HISS run on Ba2InGa7 (P-4m2) finished: density of states within about 0.4 eV of the Fermi level = 0.223 states/eV per atom
r²SCAN run on (100) MnFeHfSi2 surface (I-4m2, No. 119), 7.4 Å film finished: density of states within about 0.2 eV of the Fermi level = 0.676 states/eV per atom, spin polarisation near the Fermi level = 10.80 %, largest spin moment on one atom = 3.467 μB
r²SCAN run on (10-10) V2Fe surface (P-3m1, No. 164), 14.0 Å film finished: surface energy = 3.3 J/m2
r²SCAN run on In3Te (Pnma, No. 62) (remark: doubtful) finished: density of states within about 0.4 eV of the Fermi level = 0.371 states/eV per atom